ScAl4BN6 (space group P3m1) / PET-OMat-S (machine-learned potential) / volume: 10.5 Å³ per atom